DFT results

According to PBEsol, TaOS (Pmn2₁, no. 31) (constrained to the TaOSe lattice) has a mean nearest-neighbour (NN) spacing of 2.099 Å and an average S-site bond length (3 nearest neighbors) of 2.502 Å.
At the PBEsol level, hafnium mononitride (Fm3̄m, no. 225) (constrained to the NbN lattice) shows a mean nearest-neighbour (NN) spacing of 2.191 Å and an average Hf-site bond length (6 nearest neighbors) of 2.191 Å.
According to r2SCAN, a 2D form of V₂S₃Se (isotropic in-plane strain of +4%) has a mean nearest-neighbour (NN) spacing of 2.420 Å, a vertical distance between the top and bottom atoms of 3.066 Å, a d_min(V–first shell) of 2.393 Å and a maximum first-shell V–neighbour separation r_max of 2.541 Å.
According to PBEsol, BiRbO₃ (Pm3̄m, no. 221) (-2.4% uniaxial deformation along [110], cell otherwise fixed) has a mean nearest-neighbour (NN) spacing of 2.279 Å, a d_min(Bi–first shell) of 2.107 Å and a maximum first-shell Bi–neighbour separation r_max of 2.132 Å.
According to PBE, Ge₃Si (Cm, no. 8) (sheared by +2.25% between the [001] and [010] axes) has a mean nearest-neighbour (NN) spacing of 2.434 Å, a d_min(Si–first shell) of 2.383 Å and a maximum first-shell Si–neighbour separation r_max of 2.451 Å.
At the PBEsol level, stannic oxide (Pbca, no. 61) (constrained to the TiO₂ lattice) shows a mean nearest-neighbour (NN) spacing of 1.996 Å and an average Sn-site bond length (6 nearest neighbors) of 2.089 Å.
According to PBE, NbSi₅C₆ (P3m1, no. 156) (constrained to the GeSi₅C₆ lattice) has a mean nearest-neighbour (NN) spacing of 1.889 Å and an average Nb-site bond length (4 nearest neighbors) of 2.052 Å.
At the PBEsol level, TiHf2O6 (C222) (+3.6% shear strain between [100] and [010]) shows a mean nearest-neighbour (NN) spacing of 1.864 Å, a d_min(O–first shell) of 1.803 Å and a maximum first-shell O–neighbour separation r_max of 1.947 Å.
At the PBEsol level, a 2D form of MoWS₂Se₂ (isotropic in-plane strain of +2.25%) shows a mean nearest-neighbour (NN) spacing of 2.449 Å, a vertical distance between the top and bottom atoms of 3.310 Å, a d_min(W–first shell) of 2.415 Å and a maximum first-shell W–neighbour separation r_max of 2.535 Å.
According to r2SCAN, BiInAg (Imm2, no. 44) (+2% uniaxial deformation along [010], cell otherwise fixed) has a mean nearest-neighbour (NN) spacing of 3.141 Å, a d_min(Bi–first shell) of 3.202 Å and a maximum first-shell Bi–neighbour separation r_max of 3.593 Å.
At the PBEsol level, a 2D form of SnZrSe₄ shows a mean nearest-neighbour (NN) spacing of 2.684 Å, a vertical distance between the top and bottom atoms of 3.197 Å, a cell length a of 3.721 Å, a b-axis length of 6.679 Å and an average Zr-site bond length (6 nearest neighbors) of 2.689 Å.
At the PBE level, RbB₂C₆ (Amm2, no. 38) (constrained to the CsB₂C₆ lattice) shows a mean nearest-neighbour (NN) spacing of 1.667 Å and an average Rb-site bond length (12 nearest neighbors) of 3.430 Å.
According to PBE, MnFePt2Ni4 (C2/m) (+2.25% uniaxial strain along [001], other dimensions held) has a mean nearest-neighbour (NN) spacing of 2.624 Å, a d_min(Fe–first shell) of 2.624 Å and a maximum first-shell Fe–neighbour separation r_max of 2.666 Å.
At the PBEsol level, Al₈CoLu₂ (P4/mmm, no. 123) (sheared by +1.5% between the [100] and [001] axes) shows a mean nearest-neighbour (NN) spacing of 2.695 Å, a d_min(Co–first shell) of 2.425 Å and a maximum first-shell Co–neighbour separation r_max of 2.449 Å.
At the r2SCAN level, BST 50/50 (Cm, no. 8) (sheared by +3% between the [100] and [010] axes) shows a mean nearest-neighbour (NN) spacing of 2.067 Å, a d_min(O–first shell) of 1.865 Å and a maximum first-shell O–neighbour separation r_max of 2.164 Å.
According to PBEsol, GaScO₃ (P6₃/mmc, no. 194) (+2% biaxial strain in (0001), no Poisson relaxation) has a mean nearest-neighbour (NN) spacing of 1.993 Å, a d_min(Ga–first shell) of 1.937 Å and a maximum first-shell Ga–neighbour separation r_max of 1.961 Å.
At the PBEsol level, SnAlCuMn (P4mm, no. 99) (+3.6% biaxial strain in (001), no Poisson relaxation) shows a mean nearest-neighbour (NN) spacing of 2.680 Å, a d_min(Al–first shell) of 2.604 Å and a maximum first-shell Al–neighbour separation r_max of 2.655 Å.
At the rev-vdW-DF2 level, ScInPI (P6̄m2, no. 187) (constrained to the InScAsI lattice) shows a mean nearest-neighbour (NN) spacing of 2.694 Å and an average P-site bond length (4 nearest neighbors) of 2.481 Å.
At the PBEsol level, barium titanium oxide (Pm, no. 6) (+1.5% biaxial strain in (001), no Poisson relaxation) (remark: doubtful) shows a mean nearest-neighbour (NN) spacing of 2.101 Å, a d_min(O–first shell) of 1.832 Å and a maximum first-shell O–neighbour separation r_max of 2.023 Å.
According to PBEsol, a 2D form of Cd₂Sn₂P₂IBr has a mean nearest-neighbour (NN) spacing of 2.725 Å, a vertical distance between the top and bottom atoms of 9.163 Å, a cell length a of 4.089 Å, a b-axis length of 4.504 Å and an average Cd-site bond length (3 nearest neighbors) of 2.615 Å.
According to PBEsol, Zn₂GeSiN₄ (Pc, no. 7) (+2% uniaxial deformation along [001], cell otherwise fixed) has a mean nearest-neighbour (NN) spacing of 1.854 Å, a d_min(Ge–first shell) of 1.851 Å and a maximum first-shell Ge–neighbour separation r_max of 1.872 Å.
At the r2SCAN level, Ag3Sb (Pmm2) (+1.5% biaxial strain in the (001) plane, other dimensions held) shows a mean nearest-neighbour (NN) spacing of 2.940 Å, a d_min(Sb–first shell) of 2.980 Å and a maximum first-shell Sb–neighbour separation r_max of 3.284 Å.
At the rev-vdW-DF2 level, ZrWO5 (Pmc21) (on the lattice of TiWO5) shows a mean nearest-neighbour (NN) spacing of 1.862 Å and an average Zr-site bond length (4 nearest neighbors) of 1.975 Å.
According to r2SCAN, SnIn₆AlZr₁₀ (P3̄1m, no. 162) (constrained to the Zr₁₀AlPb₆Sn lattice) has a mean nearest-neighbour (NN) spacing of 2.925 Å and an average In-site bond length (13 nearest neighbors) of 3.285 Å.